Zr3In in P63/mmc by GGA-PBEsol -> elastic constant C33 194.8 GPa, elastic constant C44 39.03 GPa, isotropic Poisson ratio (VRH) 0.319, polycrystalline longitudinal sound velocity 4.665 km/s, transverse wave speed c_T in a polycrystalline solid 2.403 km/s, Debye temperature from elastic constants 287.6 K
CuAlSiSe4 in I-4 by GGA-PBEsol -> elastic constant C33 72.03 GPa, elastic constant C44 37.90 GPa, isotropic Poisson ratio (VRH) 0.244, polycrystalline longitudinal sound velocity 4.300 km/s, transverse wave speed c_T in a polycrystalline solid 2.502 km/s, Debye temperature from elastic constants 295.0 K
NiCo2Sn2 in P3m1 by HSE -> elastic constant C33 311.5 GPa, elastic constant C44 62.81 GPa, isotropic Poisson ratio (VRH) 0.295, polycrystalline longitudinal sound velocity 5.247 km/s, transverse wave speed c_T in a polycrystalline solid 2.828 km/s, Debye temperature from elastic constants 381.4 K
WMoSi4 in P4/nmm by GGA-PBEsol -> elastic constant C33 541.6 GPa, elastic constant C44 208.7 GPa, isotropic Poisson ratio (VRH) 0.167, polycrystalline longitudinal sound velocity 7.708 km/s, transverse wave speed c_T in a polycrystalline solid 4.872 km/s, Debye temperature from elastic constants 673.4 K
BaScSn in P4/nmm by GGA-PBEsol -> elastic constant C33 44.29 GPa, elastic constant C44 12.68 GPa, isotropically averaged Drude plasma energy 2.396 eV, Drude plasma frequency for light polarized in the basal plane 2.274 eV, unscreened plasma frequency along c 2.623 eV, directionally averaged resistivity–mean free path product 20.66 10⁻¹⁶ Ω m²
Fr2MoOBr5 in I4mm by HISS -> elastic constant C33 14.62 GPa, elastic constant C44 5.82 GPa, maximum local spin moment 0.492 Bohr magnetons, isotropic Poisson ratio (VRH) 0.266, polycrystalline longitudinal sound velocity 1.746 km/s, transverse wave speed c_T in a polycrystalline solid 0.986 km/s
LiCuAl2Se4 in I-42m by GGA-PBEsol -> elastic constant C33 75.92 GPa, elastic constant C44 28.76 GPa, isotropic Poisson ratio (VRH) 0.319, polycrystalline longitudinal sound velocity 4.554 km/s, transverse wave speed c_T in a polycrystalline solid 2.348 km/s, Debye temperature from elastic constants 280.2 K
MoTi5C4Si2 in P3m1 by GGA-PBEsol -> elastic constant C33 378.5 GPa, elastic constant C44 180.3 GPa, isotropic Poisson ratio (VRH) 0.211, polycrystalline longitudinal sound velocity 8.878 km/s, transverse wave speed c_T in a polycrystalline solid 5.371 km/s, Debye temperature from elastic constants 779.2 K
Ca2Cu2PAs in P-6m2 by GGA-PBEsol -> elastic constant C33 90.98 GPa, elastic constant C44 42.40 GPa, isotropic Poisson ratio (VRH) 0.226, polycrystalline longitudinal sound velocity 5.546 km/s, transverse wave speed c_T in a polycrystalline solid 3.299 km/s, Debye temperature from elastic constants 410.6 K
NbW3Ru2C3 in P3m1 by GGA-PBEsol -> elastic constant C33 456.9 GPa, elastic constant C44 65.02 GPa, isotropic Poisson ratio (VRH) 0.376, polycrystalline longitudinal sound velocity 5.449 km/s, transverse wave speed c_T in a polycrystalline solid 2.427 km/s, Debye temperature from elastic constants 352.9 K
RbTlBa2Br6 in R3 by GGA-PBEsol -> elastic constant C33 14.82 GPa, elastic constant C44 4.78 GPa, isotropic Poisson ratio (VRH) 0.385, polycrystalline longitudinal sound velocity 2.248 km/s, transverse wave speed c_T in a polycrystalline solid 0.972 km/s, Debye temperature from elastic constants 93.85 K
Cs4STe in R-3m by GGA-PBEsol -> elastic constant C33 20.43 GPa, elastic constant C44 5.95 GPa, isotropic Poisson ratio (VRH) 0.342, polycrystalline longitudinal sound velocity 2.248 km/s, transverse wave speed c_T in a polycrystalline solid 1.101 km/s, Debye temperature from elastic constants 100.1 K
Ba2CaScSb2 in P-4m2 by GGA-PBEsol -> elastic constant C33 48.21 GPa, elastic constant C44 2.05 GPa, isotropic Poisson ratio (VRH) 0.375
CdSiBr6 in R-3 by SG4 -> elastic constant C33 60.13 GPa, elastic constant C44 14.88 GPa, isotropic Poisson ratio (VRH) 0.267, polycrystalline longitudinal sound velocity 2.951 km/s, transverse wave speed c_T in a polycrystalline solid 1.664 km/s, Debye temperature from elastic constants 184.7 K
SrC6 in R-3m by HSE -> elastic constant C33 94.69 GPa, elastic constant C44 18.46 GPa, isotropic Poisson ratio (VRH) 0.227
Y2Ag2Te in P-6m2 by r²SCAN -> elastic constant C33 71.67 GPa, elastic constant C44 3.80 GPa, isotropic Poisson ratio (VRH) 0.440, polycrystalline longitudinal sound velocity 3.405 km/s, transverse wave speed c_T in a polycrystalline solid 1.113 km/s, Debye temperature from elastic constants 126.5 K